DFT results

Within r2SCAN+rVV10, C4H18Cl6Hg3N2O2S2 (P-1) is found to have a Hg–S nearest-neighbor distance of 2.43 Å.
Within r2SCAN+rVV10, Ca3LaSe4 (Cmmm) is found to have a Ca–Se nearest-neighbor distance of 2.93 Å and a La–Se nearest-neighbor distance of 3.01 Å.
Within r²SCAN, Ti5TaRh2 (I4/mmm) is found to have a Ti–Rh nearest-neighbor distance of 2.74 Å, a Ti–Ta nearest-neighbor distance of 2.74 Å and a dNN(Ti–Ti) of 2.74 Å.
Within r²SCAN, La6Cu2Sn7 (C2/m) is found to have a Cu–Sn nearest-neighbor distance of 2.68 Å, a dNN(Sn–Sn) of 2.96 Å and a La–Sn nearest-neighbor distance of 3.29 Å.
Within r2SCAN+rVV10, C20H12Cd3N14S6 (P-1) is found to have a C–H nearest-neighbor distance of 1.08 Å, a C–N nearest-neighbor distance of 1.17 Å, a dNN(N–N) of 1.36 Å, a C–S nearest-neighbor distance of 1.63 Å and a Cd–N nearest-neighbor distance of 2.23 Å.
PaFeCoH6 (P-6m2) was studied in r²SCAN, where its Co–H nearest-neighbor distance equals 1.63 Å, its Fe–H nearest-neighbor distance equals 1.66 Å and its Pa–H nearest-neighbor distance equals 2.38 Å.
Within r²SCAN, Ba5Ru2O9(O2) (C2/c) is found to have a dNN(O–O) of 1.49 Å, a Ru–O nearest-neighbor distance of 1.88 Å and a Ba–O nearest-neighbor distance of 2.59 Å.
La2GdMg3Pt2Au (Amm2) was studied in r²SCAN, where its Mg–Au nearest-neighbor distance equals 2.75 Å, its Mg–Pt nearest-neighbor distance equals 2.91 Å, its Gd–Pt nearest-neighbor distance equals 3.06 Å and its La–Pt nearest-neighbor distance equals 3.10 Å.
Ag5Cr2Cl12 (C2/m) was studied in r2SCAN+U, where its Cr–Cl nearest-neighbor distance equals 2.34 Å and its Ag–Cl nearest-neighbor distance equals 2.50 Å.
Cu2Ag3 (C2/m) was studied in r²SCAN, where its dNN(Cu–Cu) equals 2.46 Å, its Cu–Ag nearest-neighbor distance equals 2.68 Å and its dNN(Ag–Ag) equals 2.86 Å.
Within r²SCAN, Zr3Zn4In2 (C2/m) is found to have a dNN(Zn–Zn) of 2.45 Å, a Zn–In nearest-neighbor distance of 2.62 Å and a Zr–Zn nearest-neighbor distance of 2.93 Å.
ZrFePt2 (I4/mmm) was studied in r²SCAN, where its Fe–Pt nearest-neighbor distance equals 2.82 Å and its Zr–Pt nearest-neighbor distance equals 2.82 Å.
LiTl2Os3O12 (R-3m) was studied in r²SCAN, where its Os–O nearest-neighbor distance equals 1.76 Å, its Li–O nearest-neighbor distance equals 1.99 Å and its Tl–O nearest-neighbor distance equals 2.93 Å.
Bi3GaTe6 (Cmc21) was studied in r2SCAN+rVV10, where its Ga–Te nearest-neighbor distance equals 2.58 Å and its Bi–Te nearest-neighbor distance equals 3.11 Å.
HfMnPt6 (P4/mmm) was studied in r²SCAN, where its Mn–Pt nearest-neighbor distance equals 2.78 Å, its dNN(Pt–Pt) equals 2.78 Å and its Hf–Pt nearest-neighbor distance equals 2.81 Å.
Within r²SCAN, Li3ZnGa (P21/m) is found to have a dNN(Zn–Zn) of 2.57 Å, a dNN(Li–Li) of 2.62 Å, a Zn–Ga nearest-neighbor distance of 2.62 Å and a Li–Zn nearest-neighbor distance of 2.63 Å.